DFT results

| crystal | symmetry | system | theory | remark | result |
|---|---|---|---|---|---|
| Pb$_{4}$MgTeSe$_{4}$ | I4/m | - | r²SCAN+rVV10 | - | magnetic moment 0.0 μB per atom |
| zirconium nitride (Zr$_{6}$N$_{5}$) | C2/m | (10$\bar{1}$) facet | r2SCAN | - | surface energy 1.6 J/m² |
| Si$_{16}$BC$_{14}$N | Pmm2 | (121) facet | r2SCAN | may be polar | surface energy 3.1 J/m² |
| lutetium hafnium beryllium germanide (LuHf$_{3}$Be$_{4}$Ge$_{4}$) | P$\bar{6}$m2 | (10$\bar{1}$1) facet | PBEsol | - | surface energy 2.1 J/m² |
| InC$_{3}$Te | R$\bar{3}$m | - | rev-vdW-DF2 | - | density 4.55 g/cm³; energy above competing phases 16 meV/atom |
| Ti$_{8}$O$_{5}$N$_{3}$F$_{8}$ | Pmmm | - | r2SCAN | - | magnetic moment 0.0 μB per atom |
| potassium actinium telluride (KAcTe$_{2}$) | Fd$\bar{3}$m | - | r²SCAN+rVV10 | - | bulk modulus 28 GPa |
| CuHg2AlTe4 | I-42m | - | HSE06 | - | computed least direct gap 0.93 eV |